Compound & Space group & System & experiment & Functional & Remark & Result \\
\hline
bilayer ruthenate Ca3O7Ru2 & - & - & - & DFT (r2SCAN) & - & volume per atom 12.1 Å3/atom \\
Sc4GeSe3 & Pnnm & - & - & DFT (r2SCAN) & - & elastic shear modulus 55 GPa; Young modulus 136 GPa \\
B4Co3Ir & Pm & - & - & DFT (r2SCAN) & - & density ρ 10.37 g/cc; decomposition energy ΔE_d (compound minus competing phases) 59 meV atom⁻¹; atomization energy per atom 5.95 eV per atom; total DOS at the Fermi energy 0.19 per eV per atom \\
NTa & Amm2 & - & NTa (phase not stated): formation enthalpy -58.2 kcal/mol (298 K) & DFT (r2SCAN) & - & formation energy per atom -1.33 eV per atom \\
Y2Ni & P3m1 & (01-12) surface & - & DFT (r2SCAN) & - & specific surface energy 1.09 J/m2 \\
OsRuTi2 & Fm-3m & (2 1 1) face & - & DFT (r2SCAN) & - & vacuum work function 3.70 eV \\
Al2Ni6Zr3 & R-3m & - & - & DFT (r2SCAN) & - & density ρ 7.13 g/cc; decomposition energy ΔE_d (compound minus competing phases) 79 meV atom⁻¹; atomization energy per atom 5.24 eV per atom; total DOS at the Fermi energy 0.63 per eV per atom \\
NiBe3 & Fm-3m & (210) surface, no spin & - & DFT (r2SCAN) & - & specific surface energy 2.45 J/m2 \\
NbO5Ta & Pnma & - & - & r²SCANh & - & computed energy gap 3.81 eV \\
Ga3W & Immm & (1 1 2) face & - & DFT (r2SCAN) & - & vacuum work function 4.60 eV \\
CsNb4S4Ta26 & Fmmm & - & - & DFT (r2SCAN) & - & elongation of the Wulff shape 1.04; flatness of the equilibrium crystal shape 6.76; Wulff area fraction of the main facet family 79 %; weighted surface energy γ̄ (Wulff shape) 0.62 J/m2; 5 nm particle formation energy -0.075 eV per atom; Wulff crystal sphericity 0.53 \\
stannite BeCu2S4Sn & - & - & - & DFT (r2SCAN) & - & formation energy of the most stable exchange antisite pair 0.27 eV \\
B2GaMo2 & Pmmn & - & - & DFT (r2SCAN) & - & elastic shear modulus 163 GPa; Young modulus 404 GPa \\
GeSb4Se7 & C2/m & - & - & vdW-DF-cx, with faces that a learned potential relaxed and DFT didn't & - & E_f (5 nm NP, from slabs relaxed by MLIP, not DFT) -0.156 eV per atom \\
NaO8Sb3 & P21/c & - & - & DFT (r2SCAN) & - & elastic shear modulus 85 GPa; Young modulus 217 GPa \\
Ba2ZnTeF4 & Amm2 & - & - & DFT (r2SCAN) & - & volume per atom 20.3 Å3/atom \\
Ba3InIr2O12ScSr3 & R32 & - & - & DFT (r2SCAN) & with spin-orbit coupling & decomposition energy ΔE_d (compound minus competing phases) 44 meV atom⁻¹ \\
B4Co2V3 & Immm & (1 4 1) face & - & DFT (r2SCAN) & - & vacuum work function 4.39 eV \\
O12Rb2Ta2TeW & C2/m & (1 0 1) face & - & DFT (r2SCAN) & - & specific surface energy 0.86 J/m2 \\
Cu2MgSiTe4 & Pmn21 & - & - & hybrid DFT (HSE06) & - & computed smallest direct gap 1.74 eV \\
CrN4Zn3 & Pmn21 & (0 1 0) face, no spin & - & DFT (r2SCAN) & - & specific surface energy 1.04 J/m2 \\
MgAlBO4 & Pnma & - & - & DFT (r2SCAN) & - & formation energy per atom -3.03 eV per atom \\
HfWC2 & R-3m & (10-14) surface & - & RPBE & - & E_ad of H using RPBE 0.09 eV \\
Heusler MnNi2Sn & Fm-3m & (1 1 0) face, slab: large & - & RPBE & - & E_ad of H using RPBE -0.45 eV; CH3 adsorption energy using the revised PBE functional of Hammer, Hansen and Nørskov 1.04 eV; RPBE-calculated ΔE_ads(H) − ΔE_ads(CH3) -1.49 eV \\